First-principles data

Task: estimate the optB88-vdW result for substitutional antimony on the tellurium site (site 5 of 5) in Hf3STe5 [P3m1] (sublattice concentration 1/20) (remark: doubtful: it includes the strain energy of another functional's geometry).
Answer: substitution energy 1.55 eV

Q: What does SevenNet-0 (machine-learned potential) give for substitutional cobalt on the iron site in Mn3FeAl4 [P4/mmm] (sublattice concentration 1/4) (remark: doubtful: it relaxed to a cell whose proportions differ from the given one's by over 8%)?
A: The substitution energy is -0.70 eV.

Task: estimate the r2SCAN meta-GGA result for substitutional magnesium on the indium site in InSnSb [P3m1] (sublattice concentration 1/9).
Answer: lattice constant a 4.316 Å, lattice constant c 5.483 Å, mean distance from the doped site to its 6 nearest neighbours 3.138 Å and change in volume per atom -0.614 %

Task: estimate the OFR2 result for substitutional carbon on the nitrogen site in Zr4N [Pm-3m] (sublattice concentration 1/8) (remark: doubtful: it includes the strain energy of another functional's geometry).
Answer: substitution energy 2.41 eV

Q: What does DFT (PBEsol) give for Fe5Co4Ni [P4/m]?
A: The transverse speed of sound in a polycrystal is 2.944 km/s and the elastic Debye temperature is 442.9 K.

Task: estimate the Hartree-Fock result for Mg5PbGe6O18 [C2/c] (far configuration) (remark: doubtful: it includes the strain energy of another functional's geometry).
Answer: interaction energy of the pair (negative for attraction) -0.927 eV

Q: What does r2SCAN meta-GGA give for substitutional antimony on the zinc site (site 2 of 2) in monoclinic zinc diarsenide (sublattice concentration 1/8) (remark: doubtful)?
A: The substitution energy is 2.17 eV.

Q: What does DFT-LDA give for the (11-20) surface of Sc4SnBiN2 [P-6m2] (5.0 Å film)?
A: The work function is 3.62 eV.

Q: What does r2SCAN meta-GGA give for neutral antisite copper on the platinum sublattice (next to 4 Hf and 8 Pt) in HfPt6Cu [P4/mmm] (supercell of 32 atoms)?
A: The mean outward shift of the defect site's first shell of neighbours is -0.028 Å and the largest shift of a host atom is 0.045 Å.

Task: estimate the DFT-LDA result for a neutral C vacancy (site 3 of 7) in Ti2Nb3Ta2C7 [Cm] (42-atom cell).
Answer: density of states within about 0.4 eV of the Fermi level 0.334 states/eV per atom

Task: estimate the r2SCAN+D3(BJ)-ATM result for a neutral Ar interstitial in In3Se2 [R-3m] (35-atom cell, In-rich) (remark: doubtful: it includes the strain energy of another functional's geometry).
Answer: formation energy 1.71 eV

Q: What does r2SCAN+D3(BJ) give for neutral antisite nitrogen on the carbon sublattice (next to 6 Nb) in Nb6WC2N5 [P1] (supercell size: 28 atoms, reference: pure elements) (remark: doubtful: it includes the strain energy of another functional's geometry)?
A: The formation energy is -2.15 eV.

Q: What does r2SCAN meta-GGA give for substitutional yttrium on the calcium site in Ca2PdZn7 [C222] (sublattice concentration 1/6) (remark: doubtful)?
A: The density of states within about 0.4 eV of the Fermi level is 0.389 states/eV per atom.

Task: estimate the HSE06 hybrid DFT result for a neutral gold vacancy in Pd2AuSe3 [P-3m1] (supercell of 36 atoms).
Answer: density of states within about 0.4 eV of the Fermi level 0.298 states/eV per atom

Task: estimate the DFT (PBEsol) result for a neutral niobium vacancy in Ta2NbC3 [P-3m1] (supercell of 48 atoms).
Answer: density of states within about 0.4 eV of the Fermi level 0.309 states/eV per atom

Q: What does r2SCAN meta-GGA give for Ta3WSe8 [Cm]?
A: The density of states within about 0.4 eV of the Fermi level is 0.418 states/eV per atom.